Computed values

formula & system & functional & remark & migration barrier into a neighboring Nb vacancy [eV] \\
\hline
P_Nb in a-Ni$_{60}$Nb$_{40}$ & averaged over the different sites & PBEsol on r2SCAN geometries & not checked against measurements; a learned potential made the glass; only 2 sites gave a value; sites were chosen for an easy hop of the host's atom & 0.27 \\